Computed values

Within HSE12, Ti₄Ru₂NiPtBi₄ [I4̄, #82] (remark: doubtful: it includes the strain energy of another functional's geometry) is found to have an enthalpy of mixing ΔH_mix from the I4̄2d end members Ti₂RuNiBi₂ and Ti₂RuPtBi₂ of 0.063 meV/atom.
Within rVV10, ZrTeSe₄ [C2/m, #12] (remark: without LO-TO splitting) is found to have a top zone-centre optical mode of 220 1/cm.
Within BEEF-vdW, CsKPt₂O₄ [Pm, #6] is found to have a D(E) averaged from about 0.4 eV below to about 0.4 eV above E_F of 0.560 states/eV per atom.
Within PBEsol, a neutral missing Zn atom (v_Zn) (next to 4 Te) in CdZn₂STe₂ [P3m1, #156] (24-atom supercell, referenced to the pure elements) (remark: doubtful) is found to have an E_form of 2.19 eV.
Be₂SnGeP₄ [I4̄, #82] was studied in HSE06, where its electron band mass equals 0.35 mₑ.
Within SevenNet-0+D3(BJ) (machine-learned potential), a neutral missing N atom (v_N) in CaMn₂NAs [Cmcm, #63] (30-atom supercell, referenced to the pure elements) is found to have an E_form of 1.83 eV.
Within PBEsol, Pb substituting for Mo in gamma-MoC [P-6m2] (1 in 18) is found to have a ΔE_sub of 7.17 eV.
A neutral missing Pd atom (v_Pd) in Zr₂Pt₃PdSi₄ [P4̄m2, #115] (cell size N_atoms = 40) was studied in r2SCAN+SOC (remark: doubtful: the average over energy may be far from the value at the Fermi level itself, and can even change the other way), where its D(E) averaged from about 0.4 eV below to about 0.4 eV above E_F equals 0.332 states/eV per atom.